HSE06 ΔSCF on r²SCAN geometries gives an In atom (neighbours O at 2.07, 2.09, 2.19, 2.20 and 2.21 Å; nearest metal In at 3.23 Å; 2.36 Å from the defect) at an O vacancy (charge +2; the missing O was bonded to 1 In, 2 Ga and 1 Zn; nearest metals Ga at 2.3 Å, In at 2.4 Å, Ga at 2.5 Å, Ga at 2.8 Å and Zn at 2.9 Å) in amorphous InGaZnO4 (remark: not checked against measurements; a learned potential made the glass; without the cell's charged background, about 0.2 eV higher per unit of positive charge) a core-level In 3d binding-energy shift (relative to its element's mean in the defect-free film) of 0.53 eV.
HSE06 ΔSCF on r²SCAN geometries predicts that an In atom (neighbours O at 2.09, 2.14, 2.14, 2.24, 2.30 and 2.41 Å; nearest metal Ga at 3.12 Å) in amorphous In-Ga-Zn oxide (In:Ga:Zn = 2:3:1) (defect-free, quenched sample 2) (remark: not checked against measurements; a learned potential made the glass) has a core-level In 3d binding-energy shift (relative to its element's mean in the defect-free film) of -0.07 eV.
LAK ΔSCF on r²SCAN geometries predicts that an In atom (with a share of the trapped electrons; neighbours O at 2.04, 2.15, 2.28 and 2.29 Å; nearest metal In at 2.78 Å; 2.05 Å from the defect) at an O vacancy holding one H (charge -1; as H on metal; the missing O was bonded to 3 In and 1 Zn; nearest metals In at 2.0 Å, In at 2.1 Å, Zn at 2.3 Å, In at 2.5 Å and Zn at 3.3 Å) in amorphous In-Ga-Zn oxide (In:Ga:Zn = 2:1:1) (remark: not checked against measurements; a learned potential made the glass; it may ionize in a larger cell; metals trap two of the electrons, and in HSE06 such forms are almost never as stable as charge +1; includes a lasting rearrangement of the glass; without the cell's charged background, about 0.2 eV higher per unit of positive charge) has a core-level In 3d binding-energy shift (relative to its element's mean in the defect-free film) of -0.47 eV.
r²SCAN ΔSCF predicts that an In atom (with a share of the trapped electrons; neighbours O at 2.08, 2.17, 2.19 and 2.20 Å; nearest metal In at 2.92 Å; 2.45 Å from the defect) at an O vacancy holding one H (charge -1; as H on metal; the missing O was bonded to 4 In; nearest metals In at 2.2 Å, In at 2.4 Å, In at 2.5 Å, In at 2.6 Å and In at 2.6 Å) in amorphous In-Ga-Zn oxide (In:Ga:Zn = 10:1:1) (remark: not checked against measurements; a learned potential made the glass; it may ionize in a larger cell; metals trap two of the electrons, and in HSE06 such forms are almost never as stable as charge +1; without the cell's charged background, about 0.2 eV higher per unit of positive charge) has a core-level In 3d binding-energy shift (relative to its element's mean in the defect-free film) of -0.28 eV.
r²SCAN ΔSCF gives Ti on In's site in bixbyite In2O3 (Ia-3) (charge +1, on the In site with 6 O at 2.13 to 2.23 Å, atom: In with 6 O at 2.16 to 2.28 Å, 3.4 Å from the defect) (remark: such values missed their lab check, which had only other elements) a core-level In 3d binding-energy shift (relative to the same site in the perfect crystal) of 0.40 eV, a core-level In 3d binding-energy shift (relative to the mean over In's sites in the perfect crystal) of 0.36 eV, an initial-state part of the In 3d shift (relative to the same site in the perfect crystal) of 0.42 eV and a final-state (screening) part of the In 3d shift (relative to the same site in the perfect crystal) of -0.02 eV.
r²SCAN ΔSCF predicts that an In atom (neighbours O at 2.05, 2.14 and 2.15 Å; H at 1.80 and 2.18 Å; nearest metal Zn at 3.25 Å; 1.8 Å from the defect) at an O vacancy holding two H (charge 0; as two H on metals; the missing O was bonded to 2 In and 1 Ga; nearest metals In at 1.8 Å, Ga at 2.1 Å, In at 2.4 Å, Ga at 3.1 Å and Zn at 3.4 Å) in amorphous multicomponent oxide with In, Ga and Zn cations in a mole ratio of 3:1:2 (remark: not checked against measurements; a learned potential made the glass; includes a lasting rearrangement of the glass) has a core-level In 3d binding-energy shift (relative to its element's mean in the defect-free film) of 0.14 eV.
LAK ΔSCF on r²SCAN geometries predicts that an In atom (with a share of the trapped electrons; neighbours O at 2.13, 2.13 and 2.49 Å; nearest metal In at 2.95 Å; 2.92 Å from the defect) at interstitial H (charge -1; as a hydroxyl; nearest metals In at 2.7 Å, In at 2.7 Å, In at 2.9 Å, In at 3.0 Å and Ga at 3.0 Å) in amorphous multicomponent oxide with In, Ga and Zn cations in a mole ratio of 3:1:1 (remark: not checked against measurements; a learned potential made the glass; metals trap two of the electrons, and in HSE06 such forms are almost never as stable as charge +1; without the cell's charged background, about 0.2 eV higher per unit of positive charge) has a core-level In 3d binding-energy shift (relative to its element's mean in the defect-free film) of -0.01 eV.
LAK ΔSCF on r²SCAN geometries predicts that an In atom (with a share of the trapped electrons; neighbours O at 2.18, 2.19, 2.20 and 2.30 Å; nearest metal In at 3.03 Å; 1.41 Å from the defect) at an O vacancy holding one H (charge -1; as H on metal; the missing O was bonded to 1 In, 1 Ga and 2 Zn; nearest metals In at 1.4 Å, In at 2.1 Å, In at 2.1 Å, Zn at 3.0 Å and Ga at 3.4 Å) in amorphous In-Ga-Zn oxide (In:Ga:Zn = 4:2:3) (remark: not checked against measurements; a learned potential made the glass; metals trap two of the electrons, and in HSE06 such forms are almost never as stable as charge +1; without the cell's charged background, about 0.2 eV higher per unit of positive charge) has a core-level In 3d binding-energy shift (relative to its element's mean in the defect-free film) of -0.41 eV.
HSE06 ΔSCF on r²SCAN geometries predicts that an In atom (neighbours O at 2.10, 2.12, 2.13 and 2.19 Å; H at 1.81 Å; nearest metal Zn at 3.11 Å; 1.81 Å from the defect) at interstitial H (charge -1; as H on metal; nearest metals In at 1.8 Å, Ga at 1.9 Å, Zn at 3.3 Å, In at 3.4 Å and In at 3.4 Å) in amorphous In-Ga-Zn oxide (In:Ga:Zn = 2:2:1) (remark: not checked against measurements; a learned potential made the glass; usually not the lowest form at this charge; includes a lasting rearrangement of the glass; without the cell's charged background, about 0.2 eV higher per unit of positive charge) has a core-level In 3d binding-energy shift (relative to its element's mean in the defect-free film) of -0.15 eV.
r²SCAN ΔSCF predicts that an In atom (neighbours O at 2.07, 2.11, 2.11, 2.19 and 2.25 Å; nearest metal In at 3.16 Å; 2.31 Å from the defect) at an O vacancy (charge +2; the missing O was bonded to 3 In; nearest metals In at 2.2 Å, In at 2.3 Å, In at 2.3 Å, In at 3.6 Å and In at 3.6 Å) in amorphous In-Ga-O with In:Ga = 3:1 (remark: not checked against measurements; a learned potential made the glass; without the cell's charged background, about 0.2 eV higher per unit of positive charge) has a core-level In 3d binding-energy shift (relative to its element's mean in the defect-free film) of 0.27 eV.
HSE06 ΔSCF on r²SCAN geometries predicts that an In atom (neighbours O at 2.14, 2.27, 2.28, 2.33 and 2.33 Å; H at 1.79 and 2.40 Å; nearest metal Ga at 3.05 Å; 1.79 Å from the defect) at an O vacancy holding two H (charge 0; as two H on metals; the missing O was bonded to 1 In, 2 Ga and 1 Zn; nearest metals Zn at 1.9 Å, Ga at 2.0 Å, In at 2.2 Å, Ga at 3.0 Å and Ga at 3.2 Å) in amorphous multicomponent oxide with In, Ga and Zn cations in a mole ratio of 1:2:1 (remark: not checked against measurements; a learned potential made the glass; includes a lasting rearrangement of the glass) has a core-level In 3d binding-energy shift (relative to its element's mean in the defect-free film) of -0.20 eV.
r²SCAN ΔSCF gives an In atom (neighbours O at 2.09, 2.09, 2.10, 2.13 and 2.15 Å; nearest metal Ga at 3.20 Å; 2.33 Å from the defect) at an O vacancy (charge +2; the missing O was bonded to 3 In and 1 Ga; nearest metals Ga at 2.0 Å, In at 2.3 Å, In at 2.5 Å, In at 2.7 Å and In at 3.3 Å) in amorphous In-Ga-O with In:Ga = 1:1 (remark: not checked against measurements; a learned potential made the glass; without the cell's charged background, about 0.2 eV higher per unit of positive charge) a core-level In 3d binding-energy shift (relative to its element's mean in the defect-free film) of -0.03 eV.
r²SCAN ΔSCF gives an In atom (with a share of the trapped electrons; neighbours O at 2.18, 2.18, 2.18 and 2.21 Å; nearest metal In at 2.82 Å; 1.88 Å from the defect) at an O vacancy holding one H (charge -1; as H on metal; the missing O was bonded to 2 In and 1 Ga; nearest metals In at 1.4 Å, In at 1.9 Å, Ga at 2.2 Å, In at 3.4 Å and In at 3.4 Å) in amorphous In-Ga-O with In:Ga = 2:1 (remark: not checked against measurements; a learned potential made the glass; metals trap two of the electrons, and in HSE06 such forms are almost never as stable as charge +1; without the cell's charged background, about 0.2 eV higher per unit of positive charge) a core-level In 3d binding-energy shift (relative to its element's mean in the defect-free film) of -0.23 eV.
LAK ΔSCF on r²SCAN geometries gives an In atom (neighbours O at 2.12, 2.15, 2.16, 2.21 and 2.31 Å; H at 1.88 Å; nearest metal In at 3.02 Å; 1.88 Å from the defect) at an O vacancy holding two H (charge 0; as two H on metals; the missing O was bonded to 3 In and 1 Zn; nearest metals In at 1.9 Å, In at 2.5 Å, In at 2.5 Å, Zn at 2.6 Å and In at 3.6 Å) in amorphous multicomponent oxide with In, Ga and Zn cations in a mole ratio of 5:1:3 (remark: not checked against measurements; a learned potential made the glass) a core-level In 3d binding-energy shift (relative to its element's mean in the defect-free film) of -0.61 eV.
LAK ΔSCF on r²SCAN geometries predicts that an In atom (neighbours O at 2.10, 2.11, 2.12, 2.16 and 2.32 Å; nearest metal Zn at 3.07 Å) in amorphous In-Ga-Zn oxide (In:Ga:Zn = 2:1:2) (defect-free, quenched sample 1) (remark: not checked against measurements; a learned potential made the glass) has a core-level In 3d binding-energy shift (relative to its element's mean in the defect-free film) of -0.21 eV.
r²SCAN ΔSCF predicts that Sn on In's site in CuAu-I ordered InGaAs2 (P-4m2) (In and Ga in alternate (001) planes (the real alloy is mostly random), charge +1, atom: In with 4 As at 2.62 to 2.65 Å, 4.2 Å from the defect) (remark: such values missed their lab check, which had only other elements; one k-point can split like atoms by about 0.3 eV) has a core-level In 3d binding-energy shift (relative to the perfect crystal) of 0.24 eV, an initial-state part of the In 3d shift (relative to the perfect crystal) of 0.24 eV and a final-state (screening) part of the In 3d shift (relative to the perfect crystal) of 0.00 eV.
LAK ΔSCF on r²SCAN geometries gives an In atom (neighbours O at 2.06, 2.09, 2.20, 2.21, 2.28 and 2.29 Å; nearest metal Ga at 2.90 Å) in amorphous multicomponent oxide with In, Ga and Zn cations in a mole ratio of 1:1:2 (quenched structure 4, no defects) (remark: not checked against measurements; a learned potential made the glass) a core-level In 3d binding-energy shift (relative to its element's mean in the defect-free film) of -0.19 eV.
LAK ΔSCF on r²SCAN geometries predicts that a metal with a share of the trapped electrons at an O vacancy (charge 0) in amorphous In-Zn oxide (In:Zn = 5:1) (remark: not checked against measurements; a learned potential made the glass; most sites may ionize in a larger cell; some sites aren't minima in HSE06; some sites include a lasting rearrangement of the glass) has a core-level In 3d binding-energy shift (relative to its element's mean in the defect-free film, mean over the 4 sites where it's bonded to 5 O) of -0.46 eV.
HSE06 ΔSCF on r²SCAN geometries gives the nearest metal to an H on metal at interstitial H (charge -1) in amorphous In-Ga-Zn oxide (In:Ga:Zn = 3:2:1) (remark: not checked against measurements; a learned potential made the glass; without the cell's charged background, about 0.2 eV higher per unit of positive charge; some sites aren't minima in HSE06; most sites probably have a lower form) a core-level In 3d binding-energy shift (relative to its element's mean in the defect-free film, mean over 4 sites where that is In) of -0.34 eV, a core-level In 3d binding-energy shift (relative to its element's mean in the defect-free film, lowest of 4 sites where that is In) of -0.52 eV and a core-level In 3d binding-energy shift (relative to its element's mean in the defect-free film, highest of 4 sites where that is In) of 0.03 eV.
LAK ΔSCF on r²SCAN geometries gives an In atom (with a share of the trapped electrons; neighbours O at 2.06, 2.25 and 2.33 Å; nearest metal In at 2.88 Å; 3.65 Å from the defect) at interstitial H (charge -1; as a hydroxyl; nearest metals Zn at 2.4 Å, Zn at 2.5 Å, In at 2.7 Å, Zn at 2.9 Å and Zn at 3.3 Å) in amorphous multicomponent oxide with In, Ga and Zn cations in a mole ratio of 5:1:6 (remark: not checked against measurements; a learned potential made the glass; it may ionize in a larger cell; metals trap two of the electrons, and in HSE06 such forms are almost never as stable as charge +1; without the cell's charged background, about 0.2 eV higher per unit of positive charge) a core-level In 3d binding-energy shift (relative to its element's mean in the defect-free film) of -0.39 eV.
r²SCAN ΔSCF gives an In atom (neighbours O at 2.04, 2.06 and 2.10 Å; H at 1.75 Å; nearest metal Zn at 2.97 Å; 1.75 Å from the defect) at interstitial H (charge -1; as H on metal; nearest metals In at 1.7 Å, In at 1.9 Å, In at 2.7 Å, In at 2.8 Å and In at 3.4 Å) in amorphous In-Zn-O with In:Zn = 1:1 (remark: not checked against measurements; a learned potential made the glass; usually not the lowest form at this charge; without the cell's charged background, about 0.2 eV higher per unit of positive charge) a core-level In 3d binding-energy shift (relative to its element's mean in the defect-free film) of 0.41 eV.
HSE06 ΔSCF on r²SCAN geometries predicts that an In atom (with a share of the trapped electrons; neighbours O at 2.11, 2.24, 2.26 and 2.44 Å; nearest metal Zn at 2.74 Å; 1.89 Å from the defect) at an O vacancy (charge 0; the missing O was bonded to 1 In and 3 Zn; nearest metals Zn at 1.7 Å, In at 1.9 Å, Zn at 2.1 Å, Zn at 2.4 Å and Zn at 3.2 Å) in amorphous In-Zn-O with In:Zn = 1:3 (remark: not checked against measurements; a learned potential made the glass; it may ionize in a larger cell) has a core-level In 3d binding-energy shift (relative to its element's mean in the defect-free film) of -0.60 eV.